Simulation summary

Crystal & Symmetry & Functional & Result & experiment \\
\hline
Ni2B & I4/mcm & DFT (r2SCAN) & density ρ 8.32 g/cm3; energy relative to the most stable decomposition products -20 meV atom⁻¹; cohesive energy 5.45 eV/atom; Fermi-level density of states 0.57 per eV per atom & density = 8.05 g/cm³ (tetragonal, theoretical density) \\
BiZr4Te3(10-11) & #187 & r²SCAN+D4 & surface energy 0.75 J/m2 & - \\